1. a-InGaZnO4 model prepared by cooling at 3 K/ps, Ga atom (bonded to 4 O at 1.82 to 1.91 Å), defect-free, quenched sample 1: HSE06 on r²SCAN geometries (remark: such values missed their lab check; a learned potential made the glass) nuclear quadrupole coupling constant C_Q of ⁷¹Ga 23.5 MHz